Computed values

Sr2CoRuO6 (space group C2/m) was studied in r2SCAN+U, where its shear modulus equals 76.0 GPa, its Young's modulus equals 197 GPa, its Poisson ratio equals 0.30, its density equals 5.98 g/cm³, its hydrostatic bulk modulus equals 162 GPa and its universal anisotropy index equals 0.29.

YScRh4 (space group F-43m) was studied in r2SCAN, where its shear modulus equals 70.3 GPa, its Young's modulus equals 186 GPa, its Poisson ratio equals 0.32, its density equals 8.94 g/cm³, its hydrostatic bulk modulus equals 177 GPa and its universal anisotropy index equals 0.35.

Y4MgMn3O12 (space group P-1) was studied in r2SCAN+U, where its shear modulus equals 84.5 GPa, its Young's modulus equals 219 GPa, its Poisson ratio equals 0.29, its density equals 5.50 g/cm³, its hydrostatic bulk modulus equals 178 GPa and its universal anisotropy index equals 0.27.

Within r2SCAN, MnCu5Sn2 (space group P4/mmm) is found to have a shear modulus of 24.8 GPa, a Young's modulus of 69.5 GPa, a Poisson ratio of 0.40, a density of 8.75 g/cm³, a hydrostatic bulk modulus of 114 GPa and a universal anisotropy index of 11.

Within r2SCAN, YNi4B (space group P6/mmm) is found to have a shear modulus of 83.3 GPa, a Young's modulus of 216 GPa, a Poisson ratio of 0.29, a density of 7.62 g/cm³, a hydrostatic bulk modulus of 174 GPa and a universal anisotropy index of 0.05.

SrPt2Zn3 (space group P6/mmm) was studied in r2SCAN, where its shear modulus equals 41.9 GPa, its Young's modulus equals 111 GPa, its Poisson ratio equals 0.32, its density equals 10.2 g/cm³, its hydrostatic bulk modulus equals 99.8 GPa and its universal anisotropy index equals 0.20.

Within r2SCAN, TiTaGe2Sb2 (space group P4mm) is found to have a shear modulus of 87.2 GPa, a Young's modulus of 211 GPa, a Poisson ratio of 0.21, a density of 9.05 g/cm³, a hydrostatic bulk modulus of 122 GPa and a universal anisotropy index of 0.14.

Within r2SCAN+rVV10, MgIn5Se8 (space group F-43m) is found to have a shear modulus of 13.7 GPa, a Young's modulus of 38.2 GPa, a Poisson ratio of 0.39, a density of 5.53 g/cm³, a hydrostatic bulk modulus of 58.1 GPa and a universal anisotropy index of 2.6.

When Ca3Si2O6(OH)2·2H2O (Cc) is measured, the density is 2.647 g/cm³ (afwillite, powder). Within r2SCAN, afwillite (Ca3Si2O6(OH)2·2H2O) is found to have a shear modulus of 35.2 GPa, a Young's modulus of 91.5 GPa, a Poisson ratio of 0.30, a density of 2.67 g/cm³, a hydrostatic bulk modulus of 74.7 GPa and a universal anisotropy index of 0.41.

AgBiNiF6 (space group P-31c) was studied in r2SCAN+U, where its shear modulus equals 11.9 GPa, its Young's modulus equals 32.8 GPa, its Poisson ratio equals 0.38, its density equals 5.97 g/cm³, its hydrostatic bulk modulus equals 33.9 GPa and its universal anisotropy index equals 1.7.

Zr5Fe2Pt (space group I4/mcm) was studied in r2SCAN, where its shear modulus equals 15.2 GPa, its Young's modulus equals 43.7 GPa, its Poisson ratio equals 0.44, its density equals 8.31 g/cm³, its hydrostatic bulk modulus equals 119 GPa and its universal anisotropy index equals 3.8.

Within r2SCAN, AgAuCr2Se4 (space group P-6m2) is found to have a shear modulus of 17.8 GPa, a Young's modulus of 48.9 GPa, a Poisson ratio of 0.38, a density of 6.64 g/cm³, a hydrostatic bulk modulus of 58.4 GPa and a universal anisotropy index of 11.

Within r2SCAN, FePd2Cu2 (space group C2/m) is found to have a shear modulus of 52.7 GPa, a Young's modulus of 143 GPa, a Poisson ratio of 0.36, a density of 10 g/cm³, a hydrostatic bulk modulus of 173 GPa and a universal anisotropy index of 2.3.

LaAlTe2 (space group Pm) was studied in r2SCAN+rVV10, where its shear modulus equals 34.5 GPa, its Young's modulus equals 85.0 GPa, its Poisson ratio equals 0.23, its density equals 5.97 g/cm³, its hydrostatic bulk modulus equals 52.5 GPa and its universal anisotropy index equals 0.40.

Within r2SCAN+rVV10, C9H12LiNO3 (space group P-1) is found to have a shear modulus of 5.5 GPa, a Young's modulus of 14.5 GPa, a Poisson ratio of 0.31, a density of 1.41 g/cm³, a hydrostatic bulk modulus of 11.4 GPa and a universal anisotropy index of 8.3.

FeAl(BO3)2 (space group R-3) was studied in r2SCAN+U, where its shear modulus equals 124 GPa, its Young's modulus equals 312 GPa, its Poisson ratio equals 0.25, its density equals 3.93 g/cm³, its hydrostatic bulk modulus equals 205 GPa and its universal anisotropy index equals 0.52.